Calculated properties

HSE06 hybrid DFT predicts that dicalcium germanate in Pbam, orthorhombic has a calculated smallest valence-to-conduction band separation at the same k-point of 4.75 eV, a theoretical density of 4.37 g/cm³ and an energy above the lowest-energy combination of other phases of 159 meV/atom. In experiments on Ca2GeO4 (α), the density is 3.62 g/cm³. HSE06 hybrid DFT gives CsGaP in Immm, orthorhombic a calculated smallest valence-to-conduction band separation at the same k-point of 1.19 eV and a calculated Eg^SOC of 0.27 eV.